First-principles data

Q: What does r2SCAN+D3(BJ) give for the (11-20) surface of hexagonal LiCuS (P6_3/mmc) (3.9 Å thick)?
A: The ionization energy is 4.19 eV.

Task: estimate the DFT (PBEsol) result for tetragonal ZnCr2O4 (I4_1/amd).
Answer: largest spin moment on one atom 2.965 μB

Task: estimate the DFT (PBEsol) result for neutral titanium on the calcium site in cubic CaTiO3 (Pm-3m) (40-atom simulation cell).
Answer: largest spin moment on one atom 1.412 μB

Q: What does DFT (PBE) give for monoclinic ordered Al0.7In0.1Ga0.2P (Pm)?
A: The density is 2.924 g/cm³, the mean distance to the nearest neighbour is 2.387 Å, the lattice constant a is 6.796 Å, the lattice constant b is 3.926 Å, the lattice constant c is 16.18 Å and the β of the conventional cell is 98.02 °.

Q: What does rev-vdW-DF2 give for the (110) surface of HfTiC2 (P4/mmm) (11.2 Å film)?
A: The density of states within about 0.2 eV of the Fermi level is 0.193 states/eV per atom.

Task: estimate the DFT (PBEsol) result for tetragonal NaGa4 (I4/mmm).
Answer: lattice constant a 4.201 Å and lattice constant c 11.25 Å
Measurements on NaGa4 (I4/mmm) find a = 4.223, c = 11.19 Å (Al4Ba type).

Task: estimate the DFT (PBE) result for the (11-20) surface of rhombohedral ordered Sc0.5Al0.5N (R-3m) (9.2 Å thick).
Answer: mean distance to the nearest neighbour 1.996 Å, distance between the film's outermost nuclei 7.767 Å and shortest distance between two atoms 1.920 Å

Task: estimate the MACE-MPA-0+D3(BJ) (machine-learned potential) result for monoclinic ordered YBiSe1.5Te1.5 (Cm) (remark: without LO-TO splitting).
Answer: highest zone-center phonon 202 cm⁻¹

Q: What does DFT (PBEsol) give for a (110) thin film of NiAl (thickness ≈ 10 Å, Sn substituted for the outermost Al)?
A: The mean distance to the nearest neighbour is 2.459 Å, the height between the outermost atoms is 8.987 Å and the distance from a replaced site to the nearest atom of the rest of the film is 2.542 Å.

Task: estimate the DFT (PBE) result for the (11-20) surface of rhombohedral ordered LiTa0.5Nb0.5O3 (R-3) (7.8 Å thick).
Answer: mean distance to the nearest neighbour 1.909 Å, distance between the film's outermost nuclei 7.147 Å and shortest distance between two atoms 1.778 Å

Q: What does DFT (PBEsol) give for monoclinic HfGeO4 (P2_1/c)?
A: The mean distance from Hf to its 6 nearest neighbours is 2.066 Å.

Task: estimate the DFT (PBE) result for the (001) surface of orthorhombic Sc2AlN3 (Immm) (9.2 Å thick).
Answer: electron affinity 2.38 eV

Task: estimate the GLLB-SC result for monoclinic MgSn2O3 (P2_1/m).
Answer: calculated band gap 2.73 eV

Task: estimate the rev-vdW-DF2 result for a neutral vacant molybdenum site in trigonal ordered W0.5Mo0.5SSe (P3m1) (relative to the pure elements, supercell of 24 atoms).
Answer: formation energy 5.62 eV

Task: estimate the revTPSS result for the (110) surface of InN (F-43m) (7.1 Å film) (remark: doubtful: it includes the strain energy of another functional's geometry).
Answer: surface energy 1.38 J/m²

Q: What does DFT (PBEsol) give for the (100) surface of tetragonal ordered Ba0.5Sr0.5F2 (P4/nmm) (6.3 Å thick)?
A: The ionization energy is 6.17 eV.